Computed values

aluminium antimonide [F4̄3m, #216]
functional: TPSS
highest zone-centre vibration of the computed cell: 334.4 cm⁻¹

ordered Hf₀.₇₅Zr₀.₂₅O₂ [P1, #1]
functional: DFT-PBE
hole mass (harmonic mean over directions): 2.422 m_e
energy of mixing from HfO2 and ZrO2 in the P21/c structure: 0.637 meV/atom

Zn₉Te₈Cl [R3m, #160], two solute atoms far from each other
functional: DFT-PBEsol
lattice constant a: 12.85 Å
lattice constant c: 20.96 Å
shortest distance between the two Cl atoms: 6.924 Å

Sn₂PtS₃Se₃ [Cm, #8]
functional: HSEsol
calculated band gap: 1.05 eV

Ta₂Ti₂P₃N [I4/mmm, #139]
functional: DFT (LDA)
density of states within about 0.4 eV of the Fermi level: 0.689 states/eV per atom

CuAl7 [C2/m], neutral Al vacancy (site 4 of 4), 24-atom cell, Al-rich
functional: DFT-r2SCAN
formation energy: 0.82 eV

Ta2O5 [Cmmm], (010) surface, 12.9 Å film
functional: SevenNet-l3i5 (machine-learned potential)
surface energy: 0.66 J/m2

Bi₄TeS₃Se₂ [P2/m, #10]
functional: PBE+D3(BJ)
volume: 27.7 Å³/atom

zinc-blende BP [F-43m], S substituting for P, 1 in 27
functional: DFT (LDA)
remark: doubtful: it includes the strain energy of another functional's geometry
substitution energy: 1.30 eV

ordered ZnS₀.₄Te₀.₆ [R3m, #160]
functional: DFT-r2SCAN
formation energy: -0.66 eV/atom

orthorhombic NiGe [Pnma], (100) surface, 8.0 Å film
functional: PW91
density of states within about 0.2 eV of the Fermi level: 0.571 states/eV per atom

YTaBr₈ [P2, #3]
functional: SevenNet-l3i5+D3(BJ) (machine-learned potential)
shear modulus (Hill average): 5.42 GPa
Young's modulus (Hill average): 14.17 GPa
highest zone-centre vibration of the computed cell: 257.6 cm⁻¹
Poisson's ratio (Hill average): 0.307